LuTiN2 in R-3m was studied in r2SCAN, from the optical spectrum, where its plasma frequency of the Drude term equals 5.42 eV. Si2CN4 in P63/m was studied in r2SCAN+rVV10, where its mass density equals 2.63 g/cc, its formation energy with respect to competing phases equals 318 meV per atom and its cohesive energy Ec equals 5.80 eV per atom.